Crystal	Space group	Case	Theory	Remark	Result
a-In–Ga–Zn–O with cation ratio In:Ga:Zn = 5:1:3	-	O atom (of a hydroxyl; neighbours Zn at 2.04 Å (which has 5 O), In at 2.13 Å (6 O), In at 2.47 Å (4 O); H at 0.985 Å; 0.98 Å from the defect) at interstitial H (charge -1; as a hydroxyl; nearest metals Zn at 2.4 Å, In at 2.5 Å, In at 2.6 Å, In at 2.9 Å and In at 3.1 Å)	HSE06 ΔSCF on r2SCAN geometries	a learned potential made the glass; it may ionize in a larger cell; metals trap two of the electrons, and in HSE06 such forms are almost never as stable as charge +1; includes a lasting rearrangement of the glass; without the cell's charged background, about 0.2 eV higher per unit of positive charge	core-level O 1s binding-energy shift (relative to its element's mean in the defect-free film) 1.14 eV
the reaction Si2H6* → SiH3SiH2* + H* on Si-terminated tetragonal WSi2(112)	-	-	harmonic transition-state theory on optB88-vdW//rev-vdW-DF2	the same calculation in rev-vdW-DF2 missed its lab check on barriers	log10 of the forward rate constant in s⁻¹ (200 °C) 8.7; log10 of the forward rate constant in s⁻¹ (300 °C) 9.2; log10 of the forward rate constant in s⁻¹ (400 °C) 9.6; log10 of the backward rate constant in s⁻¹ (300 °C, per site at unit coverages) -0.7; log10 of the reaction probability per collision from the gas (300 °C) -2.1
wurtzite-type AlN with zinc substituted on 8.33% and silicon on 8.33% of the cation sites	-	(0001) film, biaxial strain ε = +3%, one quasi-random cation arrangement in an Al$_{40}$Zn$_4$Si$_4$N$_{48}$ cell	r2SCAN+rVV10	-	density 3.400 g/cm³; effective polar phonon frequency (perpendicular to c) 604 cm-1; effective polar phonon frequency (along c) 572 cm-1
Al–O bond-breaking reaction between H$_2$PO$_4$⁻ and Al(OH)$_2$(H$_2$O)-OSi(OH)$_3$ (aluminum silicate in the cluster approximation) under aqueous conditions	-	3 additional explicit H₂O, etchant at 1 mol L⁻¹, path starting with binding of the new group at the metal center	LC-ωPBE-D3(BJ)/SMD//B3LYP-D4	this method missed its lab check; the metal has fewer neighbors than in many solids, so may react far more easily than its film; the metal may hold too few waters; ωB97M-V's barriers on metals are below measured ones; forms with a further bridge, which can be much lower, were left out	Gibbs energy barrier at 25 °C (largest rise from the reactants or any minimum reached first) 43.5 kJ/mol; log10 of the Eyring rate per bond in s⁻¹ (25 °C, 1 mol/L of etchant) 5.2
4H-SiC	-	defect pair of interstitial C and the N interstitial, 4H polytype, +1 charge state, Si site with 4 C neighbors at 1.89–1.90 Å and C site with 4 Si neighbors at 1.88–1.90 Å	r2SCAN meta-GGA	-	Bader charge of C (one atom 0.8 Å from the defect's centre) -0.49 e; Bader charge of C (one atom 1.1 Å from the defect's centre) -0.80 e; Bader charge of Si (one atom 1.4 Å from the defect's centre) 2.82 e; Bader charge of Si (one atom 2.5 Å from the defect's centre) 2.80 e; Bader charge of Si (mean over 2 atoms 2.6 Å from the defect's centre) 2.78 e; Bader charge of C (one atom 2.6 Å from the defect's centre) -1.86 e
the reaction Ti(cyclo[CCHCHCHCH])(N(CH3)2)3* → Ti(N(CH3)2)3* + cyclo[CCHCHCHCH]* on N/Ti-terminated TiN(100)	-	-	harmonic transition-state theory on rev-vdW-DF2	this method missed its lab check on barriers; no saddle, and the path may rise further	log10 of the forward rate constant in s⁻¹ (200 °C) 3.9; log10 of the forward rate constant in s⁻¹ (300 °C) 5.5; log10 of the forward rate constant in s⁻¹ (400 °C) 6.5; log10 of the backward rate constant in s⁻¹ (300 °C, per site at unit coverages) 12.5
CH$_3$CH$_2$CH$_2$CH$_3$ adsorbed on the Si-terminated HfSi(210) surface (b < c < a)	-	-	rev-vdW-DF2	-	shortest bond from adsorbate C to surface Hf 2.85 Å; shortest bond from adsorbate H to surface Hf 2.34 Å; C-C bond length within the adsorbate 1.53 Å
dissociative (e,2e) ionization of gas-phase RhH(CO)$_2$ to CO⁺ and neutral RhH(CO)	-	-	B2GP-PLYP-D3(BJ)//ωB97X-D3(BJ)	not checked against measurements	thermochemical threshold energy at 0 K 15.74 eV
Si	-	Nb substitutional, net charge -1, total spin 1, approximate point group Td	HSE06 hybrid DFT	-	net spin on all the Nb atoms 1.46 electrons; net spin on all the Si atoms 0.54 electrons
Cu	Fm-3m	B-H pair (interstitial B and interstitial H), 108-site supercell, 4.37 Å apart, sharing no host neighbours, B beside 6 Cu, H beside 6 Cu	PBEsol on rescaled r2SCAN geometries	not checked against measurements; the lone B has another site of nearly the same energy	binding energy (positive if they attract) 0.011 eV
threefold-coordinated Si atom bonded to two Ge and one Si close to the interface between a HfO$_2$/SiO$_2$ bilayer and Si$_{0.75}$Ge$_{0.25}$(001) epitaxially strained to Si	-	0.6 Å into the Si0.75Ge0.25 from interface 4, the lower (001) face of Si0.75Ge0.25 against SiO2, total charge 0, reaction: Si• + HCl → Si-Cl + H	r2SCAN+rVV10	one path at one site in one model; a route with other bond changes is lower; the released atom ends up bonded, not free; not checked against measurements	forward barrier 0.38 eV; reverse barrier 0.82 eV
the gas-phase dissociative electron attachment e⁻ + ReO3Cl → ReO2Cl⁻ + O	-	-	CCSD(T)//ωB97X-D3(BJ)	not checked against measurements; a large triples correction	thermochemical threshold energy at 0 K 3.51 eV
tetragonal (P42/nmc) Hf0.5Zr0.5O2 with Al on 3.12% of the cation sites and Ta on 3.12% of the cation sites	-	stress-free, one quasi-random Hf15Zr15AlTaO64 cell	r2SCAN+rVV10	-	volume per cation site 33.21 Å³
a-In–Ga–Zn–O with cation ratio In:Ga:Zn = 2:2:1	-	O atom (bonded to 1 In, 1 Ga and 1 Zn; 3.88 Å from the defect) at interstitial H (charge +1; as a hydroxyl; nearest metals In at 2.5 Å, In at 2.7 Å, In at 2.7 Å, In at 2.7 Å and Zn at 2.7 Å)	LAK on r2SCAN geometries	such values missed their lab check; a learned potential made the glass; includes a lasting rearrangement of the glass	quadrupole coupling C_Q of ¹⁷O 4.28 MHz
(111) surface of iridium with 25% of its fcc hollows occupied by oxygen in a 2×2 superstructure	-	surface Ir atom (bonded to 9 Ir, and to Cl of the adsorbate; 1.2 Å below the adsorbate-free surface's top heavy atom; one of 3 alike) beside reacted GeCl4 (split into ClGe (on Ir) and 3 × Cl (on Ir)), areal coverage of 0.98 per square nanometer	RPBE ΔSCF on r2SCAN+rVV10 geometries	its lab check passed, but had no case like this; other products may be lower	core-level Ir 4f7/2 binding energy (from the Fermi level, calibrated to one measured line) 60.57 eV; core-level Ir 4f7/2 binding-energy shift (relative to the substrate's own line) -0.24 eV
Cl on O's site in amorphous InGaZnO4 of low density (5.24 g/cm³)	-	at an O site originally bonded to Ga at 1.82 Å, In at 2.15 Å, In at 2.19 Å	HSE06 hybrid DFT	a learned potential made the glass; not checked against measurements; one site in one model	reaction energy of filling the O vacancy (negative if favourable) (from ½Cl2, charge 0 when empty and +1 when filled, Fermi level at the conduction band minimum) -2.44 eV; reaction energy of filling the O vacancy (negative if favourable) (from ½Cl2, charge +2 when empty and +1 when filled, Fermi level at the conduction band minimum) -3.36 eV